When P-doped Si₃Ge (P-4m2, 1.04% of Si sites substituted, 3.8×10²⁰ cm⁻³) (ordered alloy, periodic array of neutral dopants, site next to 4 Si, undoped r2SCAN lattice, site symmetry -42m, no SOC) is calculated with r²SCAN (remark: the same calculation in HSE06 missed its lab check; another form is close in energy, and other methods may prefer it), the optical effective mass along the c axis (undoped host, rigid bands, same electron concentration) is 0.362 m_0 and the Drude effective mass transverse to the c axis of the dopant-free host with the same number of electrons in rigid bands is 0.479 m_0. We ran r²SCAN on hexagonal GaN (P63mc) in which Cl substitutes for 1.39% of the N (dopant concentration 6.1×10²⁰ cm⁻³) (neutral dopants arranged periodically, fixed undoped r2SCAN cell, without spin-orbit interaction) (remark: the same calculation in HSE06 missed its lab check) and found that its optical effective mass along the c axis (undoped host, rigid bands, same electron concentration) is 0.429 m_0 and its Drude effective mass transverse to the c axis of the dopant-free host with the same number of electrons in rigid bands is 0.482 m_0. We ran r²SCAN on Zn₂SnO₄ (P₄₁₂₂) containing 7.7×10²⁰ cm⁻³ substitutional Cl on O sites (1.56% site fraction) (periodic array of neutral dopants, site beside 3 Zn and 1 Sn, at the undoped r2SCAN lattice, no spin-orbit coupling) (remark: the same calculation in HSE06 missed its lab check) and found that its optical effective mass along the c axis (undoped host, rigid bands, same electron concentration) is 0.403 m_0 and its Drude effective mass transverse to the c axis of the dopant-free host with the same number of electrons in rigid bands is 0.397 m_0. When Sb-doped anatase TiO₂ (I41/amd) with 6.25% of the Ti sites substituted (1.8×10²¹ cm⁻³) (neutral dopants arranged periodically, fixed undoped r2SCAN cell, without spin-orbit interaction) is calculated with HSE06 on r2SCAN geometries (remark: this method missed its lab check), the optical effective mass along the c axis (undoped host, rigid bands, same electron concentration) is 10.8 m_0 and the Drude effective mass transverse to the c axis of the dopant-free host with the same number of electrons in rigid bands is 0.698 m_0. We ran LAK on r2SCAN geometries on GaAlAs2 (P-4m2) with C on 1.56% of the As sites (3.4×10²⁰ cm⁻³) (ordered alloy, periodic array of neutral dopants, at the undoped r2SCAN lattice, no spin-orbit coupling) (remark: the same calculation in HSE06 missed its lab check) and found that its c-axis optical mass m*_opt (undoped host, rigid bands, same hole concentration) is 0.482 m_0 and its optical effective mass perpendicular to the c axis of the undoped host in the rigid-band approximation at the same hole concentration is 0.484 m_0. When CdS:Br (wurtzite, P63mc) with Br_S on 6.25% of the S sublattice, 1.2×10²¹ cm⁻³ (neutral dopants in a periodic supercell, lattice constants fixed at the undoped r2SCAN+rVV10 values, without SOC) is calculated with r²SCAN (remark: the same calculation in HSE06 missed its lab check), the optical effective mass along the c axis (undoped host, rigid bands, same electron concentration) is 0.487 m_0 and the Drude effective mass transverse to the c axis of the dopant-free host with the same number of electrons in rigid bands is 0.519 m_0. We ran HSE06 on r2SCAN geometries on InN:Sn (P63mc, [Sn] = 2.0×10²¹ cm⁻³, 6.25% of In sites) (neutral dopants arranged periodically, fixed undoped r2SCAN cell, without spin-orbit interaction) (remark: this method missed its lab check) and found that its optical effective mass along the c axis (undoped host, rigid bands, same electron concentration) is 0.496 m_0 and its Drude effective mass transverse to the c axis of the dopant-free host with the same number of electrons in rigid bands is 0.536 m_0. We ran LAK on r2SCAN geometries on Se_P-doped InAlP₂ (P-4m2) at 6.25% site fraction, 1.4×10²¹ Se/cm³ (long-range-ordered alloy, regularly spaced neutral dopants, constrained to the pristine r2SCAN cell, no SO coupling) (remark: the same calculation in HSE06 missed its lab check) and found that its optical effective mass along the c axis (undoped host, rigid bands, same electron concentration) is 0.409 m_0 and its Drude effective mass transverse to the c axis of the dopant-free host with the same number of electrons in rigid bands is 0.542 m_0. When substitutionally Cl-doped HfS₂ (P-3m1, 5.56% of S sites, 1.7×10²¹ cm⁻³) (bulk layered compound, periodic impurities in the neutral charge state, lattice vectors from r2SCAN+rVV10 before doping, SOC off) is calculated with TASK on r2SCAN+rVV10 geometries (remark: the same calculation in HSE06 missed its lab check), the optical effective mass along the c axis (undoped host, rigid bands, same electron concentration) is 7.54 m_0 and the Drude effective mass transverse to the c axis of the dopant-free host with the same number of electrons in rigid bands is 0.505 m_0. When InGaZnO4 (R3m) with B on 11.1% of the Zn sites (1.4×10²¹ cm⁻³) (crystal with Ga and Zn in separate layers, periodic array of neutral dopants, at the undoped r2SCAN lattice, site symmetry m, no spin-orbit coupling) is calculated with HSE06 on r2SCAN geometries (remark: this method missed its lab check; another form is close in energy, and other methods may prefer it), the optical effective mass along the c axis (undoped host, rigid bands, same electron concentration) is 0.534 m_0 and the Drude effective mass transverse to the c axis of the dopant-free host with the same number of electrons in rigid bands is 0.424 m_0.